crystal & space group & system & method & remark & min. optical phonon freq. at Γ (imag. as negative) [1/cm] \\
\hline
Y3Co4As4 & Immm & - & PET-OMat-S (machine-learned potential) & - & 55.70 \\
wolframite-type MgMoO4 & - & - & SevenNet-l3i5 (machine-learned potential) & - & 104.6 \\
LaCu5 & F-43m & - & DFT-r2SCAN & - & 84.36 \\
Mn2IrCo2AuAl2 & Imma & - & SevenNet-l3i5 (machine-learned potential) & doubtful: it relaxed to a cell whose proportions differ from the given one's by over 8% & 11.25 \\
Ga4Al2NSb5 & Pm & - & MACE-MPA-0 (machine-learned potential) & - & -113.9 \\
TaMo3O8 & R-3 & - & SevenNet-0 (machine-learned potential) & - & -284.0 \\
Cd5Hg2S6Se & R3m & - & PET-OMat-S+D3(BJ) (machine-learned potential) & - & 17.45 \\
Zn2GeO4 & R-3 & uniaxially strained by -3% along [0001], zero transverse strain & DFT-r2SCAN & - & 59.82 \\